PBEsol gives Ni$_{5}$Gd in #191 an electronic density of states near the Fermi level (within about 0.4 eV) of 1.226 states/eV per atom, a spin polarization near the Fermi level of -18.64 % and a maximum local spin moment of 6.869 Bohr magnetons.
PBE gives VNb$_{2}$Ta$_{3}$N$_{6}$ in #143 an electronic density of states near the Fermi level (within about 0.4 eV) of 0.177 states/eV per atom and an alloy formation enthalpy from the P$\bar{6}$ parent compounds TaVN$_{2}$ and TaNbN$_{2}$ of 1.361 meV/atom.
PBEsol predicts that neutral V$_{Al}$ (next to 8 Al, 3 Nb and 1 Ti) in Al$_{6}$NbTi in #12 (24-atom cell) has an electronic density of states near the Fermi level (within about 0.4 eV) of 0.508 states/eV per atom.
PBE gives Ag$_{Hg}$ in MnHgO$_{3}$ in #221 (12.5% Ag) (remark: doubtful) an electronic density of states near the Fermi level (within about 0.4 eV) of 0.392 states/eV per atom and a spin polarization near the Fermi level of 61.67 %.
AM05 predicts that Al in Fm-3m (remark: doubtful) has an electronic density of states near the Fermi level (within about 0.4 eV) of 0.425 states/eV per atom.
optB88-vdW predicts that NbWO$_{4}$ in #187 (remark: doubtful) has an electronic density of states near the Fermi level (within about 0.4 eV) of 0.323 states/eV per atom.
r2SCAN predicts that neutral V$_{N}$ (site 2 of 4) in Zr$_{5}$HfN$_{6}$ in #10 (24-atom cell) has an electronic density of states near the Fermi level (within about 0.4 eV) of 0.323 states/eV per atom.
PBEsol predicts that Hf$_{Zr}$ in TiZrH$_{4}$ in #12 (1 in 4) has an electronic density of states near the Fermi level (within about 0.4 eV) of 0.331 states/eV per atom.
PBE predicts that N$_{O}$ (next to 4 Li and 2 Ti) in TiLiO$_{2}$ in #123 (1 in 16) has an electronic density of states near the Fermi level (within about 0.4 eV) of 0.270 states/eV per atom.
PBE gives Mo$_{Hf}$ in NbHf$_{3}$N$_{4}$ in #221 (1 in 12) an electronic density of states near the Fermi level (within about 0.4 eV) of 0.390 states/eV per atom.
PBEsol predicts that Cu substituting for Zn in NaZnSb in P4/nmm (1 in 8) has an electronic density of states near the Fermi level (within about 0.4 eV) of 0.166 states/eV per atom.
PBEsol predicts that Al substituting for Si in ThSiS in I4/mmm (1 in 10) (remark: doubtful) has an electronic density of states near the Fermi level (within about 0.4 eV) of 0.284 states/eV per atom.